Computed values

Calculations on intermetallic RuIrGaAl [P4mm] with PET-OMat-S (machine-learned potential) yield a ΔE_f of -0.60 eV/atom.

Calculations on GeHfO8Sn2 [Imm2] with SevenNet-l3i5 (machine-learned potential) yield a ΔE_f of -2.06 eV/atom.

Calculations on ordered Cs0.25K0.5Rb0.25I0.5Br0.5 [I-4m2] with PBEsol+D3(BJ) yield a ΔE_f of -1.89 eV/atom.

Calculations on ordered Ta1.5Nb0.5O5 [Pm] with LDA yield a ΔE_f of -2.97 eV/atom.

Calculations on rubidium lanthanum sulfide (RbLaS2) [R-3m] with optB88-vdW yield a ΔE_f of -2.15 eV/atom.

With MACE-MPA-0 (machine-learned potential), we obtain for BNbO4 [I41/amd] a ΔE_f of -2.65 eV/atom.

With r²SCAN, we obtain for a sheet of WS2 [P63/mmc] (1 layer) (remark: doubtful: it includes the strain energy of another functional's geometry) a ΔE_f of -0.93 eV/atom.

Calculations on Cl8Hg3S2Sb2 [C2/m] with PBEsol+D3(BJ) (remark: doubtful: it includes the strain energy of another functional's geometry) yield a ΔE_f of -0.78 eV/atom.

Calculations on HfZrSnSe6 [Cm] with PBE+D3(BJ) yield a ΔE_f of -0.98 eV/atom.

With GGA-PBE, we obtain for strontium scandium vanadium oxide (Sr2ScVO6) [I4/m] a ΔE_f of -2.95 eV/atom.

With PET-OMAD-S (machine-learned potential), we obtain for galena (PbS) [Fm-3m] a ΔE_f of -0.55 eV/atom. As measured, it has a formation enthalpy of -100.4 kJ/mol (298 K).

Calculations on titanium nitride (TiN) with GGA-PBE (remark: doubtful: it includes the strain energy of another functional's geometry) yield a ΔE_f of -1.94 eV/atom. In the lab, it shows a formation enthalpy of -336 kJ/mol (NaCl type, 298 K).